compound  space group  case  functional  remark  highest zone-center phonon [cm⁻¹]
In3GaSe2S2  R3m  +3% uniaxial strain along [11-20]  PET-OMat-S+D3(BJ) (machine-learned potential)  without LO-TO splitting  279
Zr₂SnGeO₈  No. 65  -  PET-OMAD-S (machine-learned potential)  without LO-TO splitting  755
HfTi₂N₂  No. 71  pressure: 10 GPa  DFT-r2SCAN  without LO-TO splitting  649
Au₂SnSb  No. 166  biaxially strained by -0.75% in the (112̄0) plane  DFT-PBEsol  without LO-TO splitting  128
Co₂FeAl  No. 225  (001) in-plane biaxial strain of -3%, no out-of-plane cell relaxation  DFT-HSE06  without LO-TO splitting  386
PdPbS₄  No. 12  fixed PdSnS₄ cell  r2SCAN+D3(BJ)  without LO-TO splitting  334
BaSr2Zn3O6  C2  at 4.5 GPa  DFT-PBEsol  without LO-TO splitting  665
Mg2Cd3Se2Te3  Imm2  -  SevenNet-l3i5 (machine-learned potential)  without LO-TO splitting  253
A15 Cr₃Ge  -  -  DFT-PBEsol  without LO-TO splitting  329
LaRh2Si2N  I4/mmm  -  DFT-HSE06  without LO-TO splitting  985
Pt₂AuMg₃  No. 123  pressure: 3 GPa  DFT-HSE06  without LO-TO splitting  327
CsAgHfF₆  No. 149  -  DFT (LDA)  without LO-TO splitting  597